formula, space group, system, method, remark, result
pyrite-type palladium diselenide, -, "calcium on the palladium site, 1 in 8", HSE06, -, theoretical occupied-unoccupied gap 0.000 eV
Fr4ClBr3, Pm-3m, "S substituting for Br, 1 in 12", DD-r2SCANH, -, theoretical occupied-unoccupied gap 4.349 eV; net spin magnetic moment per cell 1 μB; largest single-site spin moment (m_max) 0.512 μB
TiAl2Br8, "C2/c, #15", "mercury on the aluminum site, 1 in 8", HSE06+D3(BJ), -, theoretical occupied-unoccupied gap 0.891 eV; net spin magnetic moment per cell 7 μB; largest single-site spin moment (m_max) 1.644 μB
NaRhSe2, R-3m, "Ni substituting for Rh, 1 in 7", PBEsol, -, theoretical occupied-unoccupied gap 0.000 eV
Al6C3N2, "R-3m, #166", "copper on the aluminum site (next to 3 C), 16.7% Cu", LDA, -, theoretical occupied-unoccupied gap 0.000 eV
In2Ga5Sb7, "Cm, #8", "tellurium on the antimony site (site 1 of 7), 7.14% Te", optB86b-vdW, -, theoretical occupied-unoccupied gap 0.000 eV
In3Ga4P3As4, "R3m, #160", "neutral indium vacancy (next to 4 P), 42-atom cell", HSE06, -, theoretical occupied-unoccupied gap 0.000 eV; largest single-site spin moment (m_max) 0.336 μB
SrAu4Sn, "F-43m, #216", -, r2SCAN+rVV10, -, theoretical occupied-unoccupied gap 0.000 eV
SrBi2O4, "C2/m, #12", "palladium on the bismuth site (site 2 of 2), 1 in 8", HSE06, -, theoretical occupied-unoccupied gap 1.739 eV; net spin magnetic moment per cell 1 μB; largest single-site spin moment (m_max) 0.413 μB
beta-Ge3N4, P63/m, "Ni substituting for Ge, 8.33% Ni", HSE06, -, theoretical occupied-unoccupied gap 0.571 eV; net spin magnetic moment per cell 4 μB; largest single-site spin moment (m_max) 1.940 μB
MgZn6Se7, "R3m, #160", "neutral hydrogen at an interstitial site, 42-atom cell", r2SCAN0, -, theoretical occupied-unoccupied gap 0.000 eV
beta-GaSe, P63/mmc, "Ge substituting for Se, 1 in 16", LDA, -, theoretical occupied-unoccupied gap 0.095 eV
ordered Hg0.6Zn0.4Te, "Cm, #8", -, r2SCAN+D4+SOC, -, theoretical occupied-unoccupied gap 0.000 eV
cadmium indium oxide, "I41/amd, #141", "chromium on the indium site, 1 in 8", r2SCAN0, -, theoretical occupied-unoccupied gap 3.526 eV; net spin magnetic moment per cell 3 μB; largest single-site spin moment (m_max) 2.668 μB
NaCrSi2O6, C2/c, "neutral Na vacancy, 40-atom cell", DD-r2SCANH, "doubtful: the k-mesh, or the interpolation on it, may be too coarse", theoretical occupied-unoccupied gap 0.839 eV
TiSn3S5Se3, "Pm, #6", "niobium on the titanium site, 1 in 4", rVV10, -, theoretical occupied-unoccupied gap 0.000 eV
Cd3SeTe2, "P63mc, #186", "antimony on the tellurium site (site 2 of 2), 1 in 12", HSE06, -, theoretical occupied-unoccupied gap 0.000 eV
ScAuOSe, P21, "neutral Au vacancy (2-fold site), 32-atom cell", TASK, -, theoretical occupied-unoccupied gap 0.000 eV
WMoS3Se, -, "In substituting for W in a sheet, 1 in 6", HISS, -, theoretical occupied-unoccupied gap 1.089 eV; net spin magnetic moment per cell 1 μB; largest single-site spin moment (m_max) 0.656 μB
YSeF, P21/m, "Sb substituting for Se (site 4 of 4), 1 in 16", r2SCAN+rVV10, -, theoretical occupied-unoccupied gap 0.000 eV
LuScHfO5, "Cmc21, #36", "nitrogen on the oxygen site (site 2 of 5), 1 in 20", DSH, -, theoretical occupied-unoccupied gap 3.718 eV; net spin magnetic moment per cell 1 μB; largest single-site spin moment (m_max) 0.724 μB
Cd2AlBiO6, "R3, #146", -, HSE06, -, theoretical occupied-unoccupied gap 2.326 eV
TeOSe, "P21/m, #11", "phosphorus on the selenium site, 1 in 8", mTASK, -, theoretical occupied-unoccupied gap 1.007 eV
K2Cu3Se4O12, "P-1, #2", "phosphorus on the oxygen site (site 5 of 6), 1 in 24", HSE06, -, theoretical occupied-unoccupied gap 1.908 eV; net spin magnetic moment per cell 7 μB; largest single-site spin moment (m_max) 0.792 μB
CdZn2S2Te, "Imm2, #44", "copper on the zinc site, 25% Cu", HSE06, -, theoretical occupied-unoccupied gap 0.000 eV
Ag2ZnSiO4, "Pc, #7", "lead on the silicon site, 1 in 4", GW (G0W0@PBEsol), -, theoretical occupied-unoccupied gap 0.873 eV
Sr3CaS4, P4/mmm, "N substituting for S (next to 6 Sr), 1 in 16", HSE06, -, theoretical occupied-unoccupied gap 2.026 eV; net spin magnetic moment per cell 1 μB; largest single-site spin moment (m_max) 0.872 μB
In5N2P3, "Cm, #8", -, LDA, -, theoretical occupied-unoccupied gap 0.000 eV
VTaO4, "C2/m, #12", "neutral tantalum vacancy, 36-atom cell", HSE06, -, theoretical occupied-unoccupied gap 1.006 eV; net spin magnetic moment per cell 7 μB; largest single-site spin moment (m_max) 1.556 μB
Ag3PSe4, "Pmn21, #31", "silicon on the selenium site (site 1 of 3), 12.5% Si", SCAN, -, theoretical occupied-unoccupied gap 0.000 eV
GaAl5As6, "P2, #3", "neutral interstitial arsenic, 24-atom cell", r2SCAN, -, theoretical occupied-unoccupied gap 0.000 eV
TlGeVCl6, "P312, #149", "neutral oxygen at an interstitial site, 27-atom cell", HSE06, -, theoretical occupied-unoccupied gap 0.847 eV; net spin magnetic moment per cell 4 μB; largest single-site spin moment (m_max) 1.749 μB